{"formula": "Ga5AlAs2Sb4", "sg": "C2", "xc": "PET-MAD-S 1.6 (machine-learned potential)", "Debye temperature from elastic constants [K]": 277.3}
{"formula": "FeP2S4", "sg": "C2/m", "xc": "DFT-PBEsol", "Debye temperature from elastic constants [K]": 465.2}
{"formula": "Be2Si2P3As", "sg": "C2", "xc": "DFT-PBEsol", "Debye temperature from elastic constants [K]": 608.4, "hole effective mass mh* harmonically averaged over directions [m0]": 0.312}
{"formula": "ScTiP2", "sg": "R-3m", "case": "on the lattice of ScHfP2", "xc": "DFT-PBEsol", "Debye temperature from elastic constants [K]": 533.1}
{"formula": "chalcopyrite silver gallium sulfide", "xc": "DFT (LDA)", "Debye temperature from elastic constants [K]": 251.3, "lab value": "Debye temperature = 255 K (T → 0 K)"}
{"formula": "BiSF", "sg": "Pnma", "xc": "r2SCAN+D3(BJ)", "Debye temperature from elastic constants [K]": 270.5}
{"formula": "Fe3Cu5", "sg": "P2/m", "xc": "MACE-MPA-0 (machine-learned potential)", "Debye temperature from elastic constants [K]": 357.9}
{"formula": "CaPtPd2", "sg": "P4/mmm", "xc": "DFT-HSE06", "Debye temperature from elastic constants [K]": 263.3}
{"formula": "YRu", "sg": "P63/mmc", "xc": "PET-OMAD-S (machine-learned potential)", "Debye temperature from elastic constants [K]": 297.7}
{"formula": "Ga2O6BrCl", "sg": "R3m", "xc": "DFT-r2SCAN", "Debye temperature from elastic constants [K]": 231.9}
{"formula": "Pd4AuCuSn4", "sg": "Pm", "xc": "DFT-PBEsol", "Debye temperature from elastic constants [K]": 183.7}
{"formula": "W2GaC", "sg": "R3m", "xc": "DFT-r2SCAN", "Debye temperature from elastic constants [K]": 337.2}
{"formula": "lanthanum scandate", "sg": "Imma", "xc": "DFT-r2SCAN", "Debye temperature from elastic constants [K]": 527.7}
{"formula": "SrY2S3", "sg": "Immm", "xc": "PET-OMat-S (machine-learned potential)", "Debye temperature from elastic constants [K]": 354.0}
{"formula": "ZnAlSbSe", "sg": "R3m", "xc": "DFT-r2SCAN", "Debye temperature from elastic constants [K]": 285.0}
{"formula": "TaCu2", "sg": "Fmmm", "xc": "MACE-MPA-0 (machine-learned potential)", "Debye temperature from elastic constants [K]": 298.8}